| Compound | Symmetry | Case | Method | Remark | Result |
|---|---|---|---|---|---|
| the reaction N(CH3)2* + HCOOH* → HN(CH3)2* + HCOO* on Mo(110) | - | - | rev-vdW-DF2 | - | d_TS(O-H), breaking bond 0.99 Å; d_TS(N-H), forming bond 2.30 Å; imaginary frequency of the transition state (magnitude, rigid slab) 122 cm^-1; Q_ads^TS (Bader, net) -1.33 e; ΔE_ZPE‡ for the forward reaction -0.05 eV |
| face-centered cubic elemental rhodium | - | substitutional Mn impurity neighboring a single vacancy, at the energy minimum of the migration path | DFT-PBEsol | - | on-site magnetic moment of the solute 2.8 μB; difference in total spin moment between the defective and perfect supercells, M(defect) − M(perfect) 2.1 μB |
| beta-gallium sesquioxide | C2/m | O self-interstitial neighboring an O self-interstitial, q = +2, 3-coordinate O site, point group C1 | DFT (r2SCAN) | - | mean distance from O to 2 O neighbours (for the other of the defect's two O) 1.424 Å; mean distance from O to 2 O neighbours (for one of the defect's two O) 1.424 Å; net μ_spin 0 μB |
| gaseous BiI | - | name: bismuth monoiodide | B2GP-PLYP-D3(BJ)//ωB97X-D3(BJ) | not checked against measurements | vertical ionization energy 7.69 eV; adiabatic ionisation energy 7.74 eV |
| reaction AlI3* + ScI3* → AlI4* + ScI2* on the Al/Sc-terminated Al3Sc(111) surface | - | - | harmonic transition-state theory on optB88-vdW//rev-vdW-DF2 | the same calculation in rev-vdW-DF2 missed its lab check on barriers; the barrier may be too low, as DFT didn't follow the whole path; only an estimate, as no saddle converged | lg(k_f/s⁻¹) at 200 °C, site-normalised, unit coverages -4.8; lg(k_f/s⁻¹) at 300 °C, site-normalised, unit coverages -1.7; lg(k_f/s⁻¹) at 400 °C, site-normalised, unit coverages 0.5 |
| Ge4 La3 Li4 | Immm | structure optimized with r2SCAN, axes chosen so that c > b > a | LAK + Boltzmann transport with a constant mean free path | the same calculation in r2SCAN missed its lab check; so anisotropic that a polycrystal's value can lie far from the mean | initial slope dρ_H/dB of the ordinary Hall resistivity for B ∥ a at 295 K (negative if electron-like) -7.19 ×10⁻¹⁰ m³/C; ordinary Hall coefficient R_0 at 295 K in a weak field parallel to b (negative for electron-like carriers) 14.1 ×10⁻¹⁰ m³/C; low-field ordinary Hall coefficient R_H at 295 K for B ∥ c 13.0 ×10⁻¹⁰ m³/C; orientation-averaged normal Hall coefficient at 295 K (low field, negative for n-type conduction) 6.63 ×10⁻¹⁰ m³/C |
| non-crystalline In2O3 | - | O atom (bonded to 4 In; 3.06 Å from the defect) (the lower in coupling of 2 such) at an O vacancy holding two H (charge 0; as two H on metals; the missing O was bonded to 4 In; nearest metals In at 2.1 Å, In at 2.4 Å, In at 2.7 Å, In at 2.8 Å and In at 3.5 Å) | DFT (r2SCAN) | such values missed their lab check; a learned potential made the glass; includes a lasting rearrangement of the glass; the sign means little, as η is near 1 | ¹⁷O quadrupole coupling constant (C_Q) 1.46 MHz; quadrupolar asymmetry parameter η_Q 0.96 |
| cubic-derived (Fm-3m) ZrO2 (111) film with 5 layers of metal ions and vacuum on both sides | - | at -3% biaxial strain, bare, held to its symmetry | r2SCAN on r2SCAN+rVV10 geometries | not checked against measurements; keeps its phase only while its symmetry is held | surface energy per unit area (mean of both faces, relative to the equally strained crystal) 0.8 J/m²; ΔE vs. unstrained bulk m-phase (P21/c) 433.3 meV per cation; size of the vacuum-level shift from one face to the other 0.00 eV |
| silicon oxycarbide (amorphous, 9 at% C, 0 at% H, model formula Si42C10O64) | - | one H2O molecule, single-cell bottleneck in a ring containing 14 silicon, 2 carbon and 12 oxygen atoms, center-to-nearest-atom distance 2.95 Å in the pristine glass, closest approach 2.17 Å between H and O | r2SCAN+rVV10 | the glass is a bond-switching model; for the intact gas, which may also react with the glass | jump distance 3.7 Å; largest net atomic displacement in the glass network on barrier crossing 0.3 Å; saddle-point energy of that single hop relative to its higher-energy endpoint (lower-precision settings) 0.07 eV; single-hop migration barrier from the deeper site (coarser settings) 0.20 eV |
| aqueous conversion of [ZnCl2(H2O)2] (tetrahedral, singlet) to [ZnCl2(H2O)4] (octahedral, singlet) | - | any H2O consumed or released counted as liquid water | r2SCAN-D4/SMD//B3LYP-D4 with no outer waters | not checked against measurements | Gibbs energy change under standard-state conditions at 25 °C 18.5 kJ mol⁻¹ |
| single arsenic adatom on a bare InAs(110) surface | - | - | HSE06//r2SCAN+rVV10 | the same calculation in r2SCAN+rVV10 missed its lab check on barriers | activation energy for adatom hopping in the second easiest direction 1.051 eV |
| single oxygen vacancy near the interface between (100)-oriented orthorhombic Hf0.5Zr0.5O2 and the amorphous SiO2 beneath it | - | site bonded to 1 Hf and 2 Zr, 5.9 Å on the orthorhombic Hf0.5Zr0.5O2 side of interface 1 | TASK | one site in one model; the same calculation in HSE06 missed its lab check | CTL (+2/+1) relative to the o-Hf0.5Zr0.5O2 VBM 3.18 eV; CTL (+1/0) relative to the o-Hf0.5Zr0.5O2 VBM 3.70 eV; CTL (0/-1) relative to the o-Hf0.5Zr0.5O2 VBM 4.63 eV; CTL (-1/-2) relative to the o-Hf0.5Zr0.5O2 VBM 4.66 eV |
| diffusion of the Ni self-interstitial along the Σ9 (221)[1-10] symmetric tilt grain boundary in CsCl-type NiAl | - | - | DFT-PBEsol | not checked against measurements; a path might leave an antisite behind; may depend on the cell's width | migration energy along [11-4] 2.73 eV; lowest-direction migration energy relative to bulk 1.39 eV; migration barrier in the easiest direction minus the bulk's, plus the segregation energy -2.50 eV |
| diamond cubic elemental silicon | - | interstitial Tc atom, charge -1, spin 1, about Td symmetry, nucleus: Si with 4 Si at 2.31 to 2.38 Å and 1 Tc at 2.46 Å, 2.46 Å from the atom with the most spin, mean of 4 alike | hybrid DFT (HSE06) | sensitive to the k-mesh; the isotropic part lacks core polarization | smallest-magnitude principal value of the ²⁹Si hyperfine tensor 3.07 MHz; ²⁹Si hyperfine parameter A_2 (principal values ordered by magnitude) -10.1 MHz; ²⁹Si principal hyperfine coupling constant of largest magnitude -10.1 MHz |
| (101)/[010] symmetric tilt GB of β-Sn | - | - | RPBE | not checked against measurements; the cut leaves faces that lie above the crystal's plain ones | work of separation of the interface 0.56 J/m² |
| atomic F adsorbed on Ir(111) | - | - | rev-vdW-DF2 | - | ΔZPE of adsorption 0.04 eV; q_ads (Bader) -0.57 e; ΔΦ_ads at an area of 1.03 nm² per adsorbate 0.33 eV; harmonic ν_max of the adsorbate 497 cm^-1 |
| a free-standing (010) film of 6 cation layers cut from monoclinic (P21/c) Hf0.5Zr0.5O2 | - | Hf and Zr in alternate planes, with 1 H2O taken up on each face per 27 Å² cell | r2SCAN+rVV10 | this method missed its lab check | surface energy per unit area (mean of both faces, relative to the crystal and free H2O at 0 K) 0.8 J/m²; E_ads per H2O on the clean slab (negative if exothermic) -1.488 eV |
| cubic boron monoarsenide | - | Co at the B position, most stable geometry for each charge state | DD-r2SCAN | not checked against measurements | isotropic elastic dipole in charge state -1 with the Fermi level at the VBM (positive for lattice expansion) 11.2 eV |
| wurtzite Al0.67Sc0.33N:O with 12.5% anion-site substitution and 4.17% of cation sites vacant for charge compensation | - | 0 GPa, Al30Sc16N42O6 quasirandom supercell, single configuration, one polar domain | DFT (r2SCAN) | not checked against measurements | piezoelectric stress constant e33 2.37 C m⁻²; piezoelectric stress constant e31 -0.60 C m⁻²; piezoelectric stress constant e15 -0.21 C m⁻²; thin-film piezoelectric stress constant e31,f (clamped) -2.03 C m⁻² |
| cubic rocksalt (B1) AlN with 16.7% lutetium substitution on the cation sublattice | - | zero stress, one Al40Lu8N48 special quasirandom structure (SQS) | DFT (r2SCAN) | the same calculation in HSE06 missed its lab check | calculated bandgap (counting any defect levels) 2.4 eV |
| perovskite polymorph of SrTiO3 | - | (111) film clamped to the lattice of BaSnO3, space group Cc, pseudocubic axes a ≤ b ≤ c, single domain at 0 K and fixed strain | DFT-PBEsol | the same calculation in r2SCAN+rVV10 missed its lab check; the cell is polar, so this may be a frozen ferroelectric's response; omits the quantum motion that keeps real SrTiO3 non-polar | large-signal out-of-plane permittivity over ±1 MV/cm 33.0; polarisation response to a 1 MV/cm field normal to the film, in the less polarisable sense 2.82 μC cm⁻²; stored energy density at an out-of-plane field of 1 MV/cm in the stiffer direction 1.41 J/cm³ |
| CO(ads) on Ru(10-11) | - | supercell area of 0.93 nm² | optB88-vdW//rev-vdW-DF2 | - | average chemisorption or physisorption energy per adsorbate at 1.1 per nm², negative if bound -2.07 eV; average chemisorption or physisorption energy per adsorbate at 4.3 per nm², negative if bound -2.01 eV; average chemisorption or physisorption energy per adsorbate at 7.6 per nm², negative if bound -1.99 eV; average chemisorption or physisorption energy per adsorbate at 9.7 per nm², negative if bound -1.97 eV; average chemisorption or physisorption energy per adsorbate at 11.9 per nm², negative if bound -1.83 eV; average chemisorption or physisorption energy per adsorbate at 15.1 per nm², negative if bound -1.55 eV |
| monoclinic HfO2 | P21/c | S on O's site, on the O site with 3 Hf neighbours at a mean 2.08 Å, net spin 1 μB at charge +1 and 0 μB at charge 0 | DFT (r2SCAN) | it has rearranged away from the named sites; one charge is never the lowest (negative U); such values missed their lab check | Franck–Condon relaxation energy in charge state +1 after a vertical transition from charge state 0 0.87 eV; S_HR in charge state +1, from the geometry of charge state 0 24; ħω_eff, charge state q = +1, along the +1/0 configuration coordinate 28 meV; Franck–Condon relaxation energy in charge state 0 after a vertical transition from charge state +1 1.23 eV; S_HR in charge state 0, from the geometry of charge state +1 32; ħω_eff, charge state q = 0, along the +1/0 configuration coordinate 34 meV |
| zinc monosulfide (ZnS) | F-43m | coherent twin boundary with (111) as the twin plane, rotation twin, with 10×10²⁰ mobile holes per cubic centimetre | PBEsol on r2SCAN geometries | not checked against measurements | planar fault energy 7.0 mJ/m² |